Calculated properties

* amorphous InGaZnO4 (cooled at 270 K/ps), O atom (neighbours Ga at 1.86 Å (which has 4 O), Ga at 1.99 Å (5 O), Zn at 2.04 Å (4 O), Zn at 2.47 Å (4 O); 2.45 Å from the defect) at an O vacancy holding one H (charge +1; as H on metal; the missing O was bonded to 1 Ga and 3 Zn; nearest metals Ga at 1.8 Å, Zn at 2.1 Å, Zn at 2.3 Å, Zn at 2.8 Å and Zn at 2.9 Å): HSE06 ΔSCF on r2SCAN geometries (remark: not checked against measurements; a learned potential made the glass; without the cell's charged background, about 0.2 eV higher per unit of positive charge) oxygen 1s core-level binding energy minus its mean value in the film without defects 0.40 eV